{"formula": "MoGeSi", "sg": "I4mm", "xc": "DFT (PBEsol)", "unit-cell parameter a [Å]": 3.246, "c lattice constant [Å]": 8.013, "density ρ [g cm⁻³]": 7.737, "average nearest-neighbor distance [Å]": 2.619, "shortest nearest-neighbor distance [Å]": 2.617}
{"formula": "ZnMgO₂", "sg": "P3m1", "case": "aluminum at the zinc position (Al(Zn)) (site 1 of 2), on 1 of 8 sublattice sites", "xc": "DFT (PBE)", "unit-cell parameter a [Å]": 3.293, "c lattice constant [Å]": 10.46, "mean distance between the dopant and its 4 nearest neighbours [Å]": 1.818, "relative variation of the volume per atom [%]": -0.067}